DFT results

## Tl2Np2O7 (No. 12)
r2SCAN results
electron density of states mass: 6.5 m_e
effective density of conduction states at 300 K: 4.2e+20 per cm³
distance to the next conduction band of its spin: 0.12 eV
hole mass: 21 m_e
hole density of states mass: 18 m_e
effective density of valence states at 300 K: 1.9e+21 per cm³